Computed values

With PBEsol at r²SCAN's lattice, we obtain for an interstitial N atom adjacent to substitutional Bi (N$_{\mathrm{i}}$–Bi$_{\mathrm{Si}}$) in diamond cubic elemental silicon (charge 0, Cs symmetry, local vibrational mode: the 2nd highest of 3) a harmonic vibrational frequency (64-site supercell, single k-point) of 684 1/cm.